m-HfO2, Sr_Hf–N_O pair, q = +2, S = 1/2, 3-fold coordinated O site with a mean Hf–O distance of 2.08 Å, approximate C1 symmetry; r²SCAN on HSE06 geometries; net spin magnetization summed over all Hf sites: 0.02 electrons; net spin magnetization summed over all N sites: 0.67 electrons; net spin magnetization summed over all O sites: 0.31 electrons; net spin magnetization summed over all Sr sites: 0.00 electrons